Computed values

Q: What does r2SCAN+rVV10 give for a Si atom (in C3H7ClSi; bonded to C and Cl, and to O of the surface) of the adsorbed product of the step O-Si(nPr)Cl2* + H → O-Si(nPr)Cl* + HCl (earlier: Si(nPr)Cl3 binds at O-H and loses Cl as HCl) on (101) surface of α-cristobalite SiO2 with a single-silanol density of 4.9 nm⁻² (coverage 0.61 per nm²) (remark: the product may have lower forms)?
A: The internuclear distance of the silicon-carbon bond is 1.87 Å, the internuclear distance of the silicon-chlorine bond is 2.08 Å, the Si–O(surf) bond length is 1.64 Å and the height above the topmost non-hydrogen atom of the adsorbate-free surface is 1.2 Å.

Task: estimate the PBEsol at r2SCAN's lattice result for interstitial Si in 4H-SiC (P63mc) (4H polytype, charge 0, Cs symmetry) (remark: further local modes may be missing).
Answer: d_min(Si–C) at the defect 1.778 Å

Task: estimate the r2SCAN+rVV10 result for a Si atom (in C3H7Cl2Si; bonded to C and 2 Cl, and to Ru of the surface) of reacted Si(nPr)Cl3 (split into C3H7Cl2Si (on Ru) and Cl (on Ru)) on clean (0001) surface of ruthenium (coverage 0.99 per nm²) (remark: other products may be lower).
Answer: internuclear distance of the silicon-carbon bond 1.87 Å, minimum Si–Cl bond length 2.20 Å, distance from Si to its farthest bonded Cl neighbor 2.21 Å, Si–Ru(surf) bond length 2.29 Å and height above the topmost non-hydrogen atom of the adsorbate-free surface 2.2 Å

Q: What does r2SCAN+rVV10 give for a Si atom (in C4H12NSi; bonded to 2 C and N, and to N of the surface) of reacted SiMe3(NMe2) (split into C4H12NSi (on Ga and N) and CH3 (on Ga)) on clean GaN(10-10) slab (coverage 1.01 per nm²) (remark: other products may be lower)?
A: The internuclear distance of the silicon-carbon bond is 1.86 Å, the internuclear distance of the silicon-nitrogen bond is 1.86 Å, the Si–N(surf) bond length is 1.75 Å and the height above the topmost non-hydrogen atom of the adsorbate-free surface is 1.8 Å.